CdGa4Bi4S [Cm] by r2SCAN meta-GGA => calculated HOMO-LUMO energy gap ΔEHL 0.000 eV
Te2Br [Pnma], P substituting for Te (site 1 of 4), 1 in 32 by r²SCAN+D3(BJ) => calculated HOMO-LUMO energy gap ΔEHL 0.000 eV
AlGaAsSb [Cm, monoclinic], Ge-on-Ga substitution (site 1 of 3), site fraction 1/9 by WC => calculated HOMO-LUMO energy gap ΔEHL 0.000 eV
HfFe2PbO6 [Amm2, orthorhombic], H-on-O substitution (next to 1 Fe and 1 Hf), x_H = 16.7% by HLE16 (remark: not the ground state) => calculated HOMO-LUMO energy gap ΔEHL 0.218 eV